Computed values

HSE06 ΔSCF on r²SCAN+rVV10 geometries predicts that a surface Al atom (bonded to 4 O, and to C of the adsorbate; 1.5 Å below the adsorbate-free surface's top heavy atom) beside reacted AlMe3 (split into C2H6Al (on O) and CH3 (on Al)) on amorphous Al2O3 with 7.2 OH per nm² (coverage 0.90 per nm²) (remark: its lab check passed, but had no case like this; one small patch, and a learned potential made the glass; the surface is metastable, as it has a lower form; other products may be lower) has a binding energy offset of the aluminum 2p3/2 photoemission peak from the substrate's own peak of -0.25 eV.